{"formula": "LiFeCr4S8", "sg": "P-1", "xc": "r2SCAN", "average volume per atom [A^3/atom]": 17.0}
{"formula": "Tl2Te", "sg": "P6_3/mmc", "xc": "r2SCAN+rVV10", "magnetic moment [μB per atom]": 0.00}
{"formula": "SnSi3", "sg": "P2_1/c", "xc": "r2SCAN", "magnetic moment [μB per atom]": 0.00}
{"formula": "cyclododecasulfur (S)", "case": "(001) surface plane", "xc": "r2SCAN+D4", "surface formation energy [J/m^2]": 0.12}
{"formula": "Li3Be2(PO4)F4(110) surface", "sg": "I-4", "xc": "r2SCAN", "surface formation energy [J/m^2]": 0.74}
{"formula": "ZnAu3GaSe4", "sg": "Cm", "xc": "r2SCAN+rVV10", "density ρ [g cm⁻³]": 8.52, "energy relative to competing phases [meV per atom]": 69, "cohesive energy of the solid [eV atom⁻¹]": 3.34, "DOS at the Fermi level [per eV per atom]": 0.18}
{"formula": "KNbMoO6", "sg": "P4bm", "xc": "PBEsol", "density ρ [g cm⁻³]": 4.38, "energy relative to competing phases [meV per atom]": 42}
{"formula": "ScGa5As", "sg": "Cmcm", "xc": "r2SCAN", "formation energy per atom [eV atom⁻¹]": -0.38}